Calculated properties

compound & system & theory & remark & decadic logarithm of the uptake rate ratio r(Ir(111))/r(SiO$_2$) at 250 °C & decadic logarithm of the uptake rate ratio r(Ir(111))/r(SiO$_2$) at 400 °C & decadic logarithm of the uptake rate ratio r(Ir(111))/r(SiO$_2$) at 550 °C \\
\hline
bare Ir(111) versus amorphous SiO2 with 4.1 OH per nm² & initial uptake of MoCl5 with no inhibitor, precursor at 10 Pa & transition-state theory on optB88-vdW//r2SCAN+rVV10 (no better than guessing on published processes) & r2SCAN+rVV10 missed its lab check on sticking probabilities; first steps on ideal surfaces, not a film's selectivity; one patch of a glass that a learned potential made; the slab has a lower form; this approach missed its lab check on selectivity; uptake on Ir(111) may be too high; uptake on SiO2 may be too low & 0.0 & 0.4 & 1.0 \\